Calculated properties

Calculations on Rb2TcS3 [C2/m] with r2SCAN+rVV10 yield a splitting between the top valence band and the next same-spin band of 0.08 eV.

Calculations on Sr₅TaN₄F₂ [Amm2, no. 38] with r2SCAN yield a splitting between the top valence band and the next same-spin band of 1.68 eV.

With r2SCAN+U, we obtain for CaZnFe(AsO₄)₂(O₂) [P-1, no. 2] a splitting between the top valence band and the next same-spin band of 0.19 eV.

Calculations on Rb₆RhF₁₂ [P-1, no. 2] with r2SCAN yield a splitting between the top valence band and the next same-spin band of 0.04 eV and an absolute VBM↑–VBM↓ separation of 0.00 eV.

Calculations on CrGeOS [P1, no. 1] with r2SCAN yield a splitting between the top valence band and the next same-spin band of 0.73 eV.

Calculations on RhAs₂O₆ [C2/m, no. 12] with r2SCAN yield a splitting between the top valence band and the next same-spin band of 0.32 eV.

With r2SCAN+U+rVV10, we obtain for TlBaFe2Br8 [P1] a splitting between the top valence band and the next same-spin band of 0.41 eV.

With r2SCAN+U, we obtain for EuCoF₆ [P-1, no. 2] a splitting between the top valence band and the next same-spin band of 0.09 eV.

Calculations on NaFe₂Br₈ [P-1, no. 2] with r2SCAN+U+rVV10 yield a splitting between the top valence band and the next same-spin band of 0.02 eV.

With r2SCAN+U+rVV10, we obtain for NaMnIBr₂ [P2₁/m, no. 11] a splitting between the top valence band and the next same-spin band of 0.08 eV.

Calculations on Ag2NiGeS4 [P1] with r2SCAN yield a splitting between the top valence band and the next same-spin band of 0.28 eV.

With r2SCAN, we obtain for Cs₄RuO₅ [C2, no. 5] a splitting between the top valence band and the next same-spin band of 0.02 eV.

Calculations on Li₄NiSbO₆ [C2, no. 5] with r2SCAN+U yield a splitting between the top valence band and the next same-spin band of 0.62 eV.